Simulation summary

| formula | symmetry | case | method | remark | total (electronic + ionic) dielectric constant |
|---|---|---|---|---|---|
| Y2SeH4 | R-3m | - | r2SCAN+D3(BJ) | - | 15.9 |
| NaAg2ScCl6 | R-3 | - | DFT (PBEsol) | - | 10.0 |
| monoclinic CaTeO4 | P2/c, No. 13 | same cell size and shape as CaWO4 | DFT (PBEsol) | - | 11.2 |
| Sr4MgAsP7 | Cm | - | DFT (PBEsol) | doubtful | 19.0 |
| scheelite ZrGeO4 | - | +1.5% isotropic strain within the (001) plane | r2SCAN meta-GGA | - | 17.8 |
| trigonal MgZn5S4Se2 | P3m1, No. 156 | +1% isotropic strain within the (0001) plane | DFT (PBEsol) | - | 9.2 |
| monoclinic Cs2TiF4Cl2 | C2/m, No. 12 | +1.6% isotropic strain within the (001) plane | DFT (PBEsol) | - | 6.4 |
| trigonal ScIn2N3 | P-3m1, No. 164 | - | SOGGA | doubtful | 37.7 |
| tetragonal Sr4BaO5 | I4/mmm, No. 139 | - | r2SCAN+D4 | - | 26.1 |
| orthorhombic La2SeSCl2 | Pmn2_1, No. 31 | - | r2SCAN meta-GGA | - | 20.2 |
| cubic CaPbF6 | Fm-3m, No. 225 | P = 4 GPa | SG4 | - | 6.0 |
| orthorhombic Y2ZrO5 | Cmc2_1, No. 36 | same cell size and shape as Bi2ZrO5 | DFT (PBEsol) | - | 13.1 |